Simulation summary

2H-molybdenum(IV) telluride, interstitial Na
functional: HSE06
remark: a lower state may be missing; this method missed its lab check
highest stable charge: 1 e
lowest stable charge: 0.00 e